Calculated properties

1. Σ65 (810)[001] symmetric tilt grain boundary in fcc Al: r2SCAN (remark: not checked against measurements) work of separation, W_sep 1.65 J m-2
2. amorphous SiO2 film surface with an areal OH density of 4.1/nm², Mo(CO)6 adsorbed on a full inhibitor layer of (dimethylamino)trimethylsilane (bound by SiMe3(NMe2) + H* → SiC3H9* + C2H7N; 2.8 per nm²), less one molecule per cell,, in-plane cell area 1.45 nm², pressure of the gas 10 Pa: transition-state theory on r2SCAN+rVV10 (remark: not checked against measurements; one patch of a glass that a learned potential made; the slab has a lower form; with estimated vibrations) lg θeq for molecular adsorption at 250 °C, with no reactions considered -7.6
3. Si–N bond-breaking reaction between OH⁻ and a cluster mimicking silicon nitride (Si(NHSiH3)2(NH2)-NHSiH3) under aqueous conditions, 3 added explicit waters, c(etchant) = 1 mol/L, along the associative path: ωB97M-V/C-PCM//B3LYP-D4 (remark: this method missed its lab check; in ωB97M-V/SMD it lies below a neighboring minimum, so is no barrier from that side) TS3 free energy vs. free reactants (Si-N bond rupture, 25 °C) 52.4 kJ/mol
4. gas-phase reaction CrCl2 → CrCl + Cl: a collision-limit estimate on PBE0-D3(BJ) (remark: not checked against measurements) common logarithm of an upper bound on the high-pressure-limit rate constant in s⁻¹ at 200 °C -24.5, common logarithm of an upper bound on the high-pressure-limit rate constant in s⁻¹ at 300 °C -17.5, common logarithm of an upper bound on the high-pressure-limit rate constant in s⁻¹ at 400 °C -12.5
5. antiparallel WS2-on-MoS2 heterobilayer with AbA BaB stacking, sites lettered from the bottom, anions in capitals, strained to a common lattice, in an applied vertical field D/ε0, positive upward, atoms held fixed, steps are vacuum above minus below, without the applied field's own drop: LDA (remark: not checked against measurements) potential step at an applied field of 2 V/nm 2109.8 mV
6. a-InGaZnO4 (low density, 4.75 g/cc), O atom (neighbours Zn at 2.05 Å (which has 4 O), In at 2.17 Å (5 O), In at 2.19 Å (3 O), In at 2.30 Å (6 O); 2.94 Å from the defect) at an O vacancy (charge 0; the missing O was bonded to 2 In and 1 Zn; nearest metals In at 1.8 Å, Zn at 2.2 Å, In at 2.5 Å, Ga at 3.3 Å and In at 3.6 Å), 1 eV smearing, energy calibration from the experimental ZnO peak position: LAK with a full core hole on r2SCAN geometries (remark: such values missed their lab check; a learned potential made the glass; includes a lasting rearrangement of the glass) O K-edge absorption onset at a cross section of 0.25 Mb 531.07 eV, center of gravity of the O K-edge absorption from 528 to 548 eV 538.11 eV, O K-edge NEXAFS peak position (1st of 4) 533.4 eV, energy of the 2nd of 4 peaks in the O K-edge XANES 535.9 eV, O K-edge absorption peak energy (3rd of 4 peaks) 538.6 eV, X-ray absorption peak energy Ep (O K edge, 4th of 4 peaks) 541.3 eV
7. Si(110) with one H bonded to every outermost Si atom, etch step I(g) → I (on its neighbour Si), with the surface's Si-Si parted (the first reaction of I• near the Si-Si chain bond of (*Si)(*SiH)2SiI), 1.25 nm² supercell: transition-state theory on RPBE//r2SCAN+rVV10 (remark: r2SCAN+rVV10 missed its lab check on barriers; a barrierless path may exist; another bond may react more easily; semilocal DFT tends to lower or remove radicals' barriers; without the halogen atom's spin-orbit coupling) log10 of the rate of passing over the activation barrier in s⁻¹ per available site, gas reactant at 1 Torr, 25 °C 2.1, log10 of the rate of passing over the activation barrier in s⁻¹ per available site, gas reactant at 1 Torr, 250 °C 3.1, log10 of the rate of passing over the activation barrier in s⁻¹ per available site, gas reactant at 1 Torr, 600 °C 3.7
8. polar orthorhombic (Pca21) HfO2 with Ti on 6.25% of the cation sites, clamped to the polar phase's (111) plane at +3% biaxial strain, in its own lowest orientation, one quasi-random Hf30Ti2O64 cell: r2SCAN+rVV10 (remark: not checked against measurements) shortest cell edge in the pseudocubic setting 5.060 Å, intermediate axis length of the pseudocubic unit cell 5.072 Å, length of the longest pseudocubic cell edge 5.317 Å
9. MoP (P-6m2, hexagonal), free-standing 1.2 nm diameter [10-10] nanowire, modeled as a periodic Mo22P22 cell of 44 atoms: RPBE on rescaled r2SCAN geometries (remark: functionals differ widely on its moments) highest atom-resolved magnetic moment 0.77 μB, min. on-site moment μ_min (negative if antiparallel to μ_max) -0.46 μB, net magnetic moment per 44-atom cell (sum of atomic moments) 1.62 μB
10. amorphous Al2O3 film surface with an areal OH density of 7.2/nm², reaction O-H* + Mo(PhEt)2 → O-Mo(PhEt)(PhEt·H)* (Mo(PhEt)2 = bis(ethylbenzene)molybdenum) at a full inhibitor layer of acetylacetone (enol) (bound by Hacac + OH* → C5H7O2* + H2O; 3.6 per nm²), in-plane cell area 1.11 nm², pressure of the gas 10 Pa: transition-state theory on r2SCAN+rVV10 (remark: not checked against measurements; a higher saddle may lie on the way; crowded by its periodic images; one patch of a glass that a learned potential made; the product can fall back, so it assumes a further step that takes 1 s; the slab has a lower form; with estimated vibrations) log10(net TOF / s⁻¹) at 150 °C, without competing reactions -48.5, log10(net TOF / s⁻¹) at 250 °C, without competing reactions -41.4, log10(net TOF / s⁻¹) at 350 °C, without competing reactions -37.4
11. Ti–O bond cleavage in the titanium silicate cluster model Ti(OH)3–OSi(OH)3 by HF with H3O⁺ in aqueous solution, pathway with the new ligand coordinating to the metal first, 3 additional explicit waters, preformed etchant complex at 1 mol/L: ωB97M-V/C-PCM//B3LYP-D4 (remark: this method missed its lab check; the metal has fewer neighbors than in many solids, so may react far more easily than its film; the metal may hold too few waters; ωB97M-V's barriers on metals are below measured ones; forms with a further bridge, which can be much lower, were left out) ΔG‡ at 25 °C (maximum rise in G from the reactants or any prior minimum) 35.9 kJ/mol, log10(k_Eyring/s⁻¹) per bond at 25 °C with 1 mol/L pre-associated etchant 6.5
12. wurtzite ZnO (P63mc), Zr on Zn's site, charge +2: PBEsol zirconium–oxygen distance for the 3 closest oxygen neighbors 1.98 Å, radial force constant kr between Zr and each of its 3 nearest O neighbours 15.3 eV/Å², interatomic distance r(Zr–O) to the 4th closest O atom 1.99 Å, Zr–O stretching force constant for the 4th nearest O atom 14.3 eV/Å²
13. CH3CH2CH3 adsorbed on Si-terminated PtSi(011) (axes b < a < c): rev-vdW-DF2 (remark: this method missed its lab check) binding energy to the surface (negative if bound) -0.32 eV, ΔE_form (ref. CH4(g) and H2(g)) 1.02 eV
14. AlH(CH3)I* → Al(CH3)I* + H* on Al/Sc-terminated Al3Sc(111): rev-vdW-DF2 Al-H bond length in the transition state (breaking bond) 2.12 Å, ν‡ (magnitude of the imaginary frequency, fixed slab) 291 cm-1, q_ads(TS), net Bader charge -1.10 e, ZPE correction to Ea,fwd -0.04 eV
15. gas-phase reaction ZnCl2 + HF → ZnFCl + HCl: transition-state theory on CCSD(T)//PBE0-D3(BJ) (remark: not checked against measurements; the saddle lies below the separated products; the barrier from the reactants' complex may be much higher) log10 of the pseudo-first-order rate constant in s⁻¹ at 100 Pa of co-reactant and 200 °C 0.3, log10 of the pseudo-first-order rate constant in s⁻¹ at 100 Pa of co-reactant and 300 °C 1.0, log10 of the pseudo-first-order rate constant in s⁻¹ at 100 Pa of co-reactant and 400 °C 1.4
16. BaIrGe3 (I4mm, tetragonal), structure optimized with r2SCAN: r2SCAN ballistic conductance per unit area across the (001) plane 0.413 ×10¹⁵ S/m², ballistic conductance per unit area across the (100) plane 0.318 ×10¹⁵ S/m², ballistic conductance per unit area across the (110) plane 0.308 ×10¹⁵ S/m², ballistic conductance per unit area across the (101) plane 0.351 ×10¹⁵ S/m², ballistic conductance per unit area across the (111) plane 0.326 ×10¹⁵ S/m²
17. wurtzite GaN, F_N–V_Ga pair, charge +2, spin 3/2, about Cs symmetry, nucleus: N with 4 Ga at 1.94 to 1.96 Å, 2.98 Å from the atom with the most spin, mean of 2 alike: HSE06 (remark: a state with opposed spins is lower; the ground state is unsure) ¹⁴N isotropic hyperfine coupling constant 1.64 MHz, ¹⁴N anisotropic hyperfine constant b (A∥ = a + 2b) 0.82 MHz, ¹⁴N NQCC 0.13 MHz, EFG asymmetry parameter η 0.75, Voronoi spin population of the atom 0.043 electrons, integrated s spin density inside the atomic PAW sphere 0.002 electrons
18. hydroxylated (-111) face of monoclinic-phase HfO2 bearing 2.3 terminal and 2.3 bridging OH groups per square nanometer, Hf atom (bonded to 4 I, and to O of the surface) of intact adsorbed HfI4, at a coverage of 0.76/nm²: r2SCAN+rVV10 (remark: at best metastable, as a reacted form is lower; a bond of the surface opens) smallest bond length d(Hf–I) 2.77 Å, largest bonded Hf–I distance 2.89 Å, length of the Hf-O bond to the substrate 1.88 Å, vertical distance above the highest heavy atom of the adsorbate-free surface 1.2 Å
19. decomposition of a surface-bound C6 chain to 2 CCC adsorbates on the (321) surface of molybdenum, chain-C6: a chain of bare carbon atoms: r2SCAN+rVV10//rev-vdW-DF2 (remark: not checked against measurements) reaction energy for separately adsorbed reactants and products -0.47 eV
20. α-Si3N4 (P31c, trigonal), In_Si defect, Wyckoff position 6c, coordinated by 4 N at an average distance of 1.74 Å, most favourable growth conditions, Δμ_In = 0 eV and Δμ_Si = -1.6 eV relative to the elemental phases: r2SCAN with HSE06 band edges + a polaron self-interaction correction (remark: not converged with the cell's size; not checked against measurements) energy of formation for net charge 0 with the electron chemical potential at the VBM 4.48 eV
21. gaseous TaO(NH2)2, name: diamidooxotantalum: ωB97X-D3(BJ) d(Ta–O) 1.720 Å, central atom–ligand distance d(Ta–N) 1.995 Å, ∠N–Ta–N 130 deg, θ(N–Ta–O) 115 deg
22. glassy Ga2O3, Ga atom (neighbours O at 1.93, 1.94, 2.00 and 2.05 Å; H at 1.65 Å; nearest metal Ga at 2.96 Å; 1.65 Å from the defect) at an O vacancy holding one H (charge +1; as H on metal; the missing O was bonded to 3 Ga; nearest metals Ga at 1.7 Å, Ga at 1.8 Å, Ga at 2.4 Å, Ga at 3.0 Å and Ga at 3.1 Å): r2SCAN (remark: such values missed their lab check; a learned potential made the glass; includes a lasting rearrangement of the glass) ⁷¹Ga quadrupole coupling constant (C_Q) 27.4 MHz, EFG asymmetry parameter η 0.40
23. HN(CH3)2 on Cu(111): rev-vdW-DF2 (remark: this method missed its lab check) binding energy to the surface (negative if bound) -0.87 eV, energy of formation from CH4(g), NH3(g) and H2(g) 1.02 eV
24. Si-terminated bare CoSi2(111) surface (outermost trilayer Si-Co-Si), N atom (bonded to H, and to 3 Si of the surface) of intact adsorbed NH, at a coverage of 0.91/nm²: r2SCAN on r2SCAN+rVV10 geometries (remark: a bond of the surface opens) initial-state Bader charge of N (no core hole) -1.92 e, N Bader charge (core-hole state, incl. hole charge) -1.59 e, Bader electrons gained by the adsorbate upon core-hole creation (overestimates the charge transfer) 0.46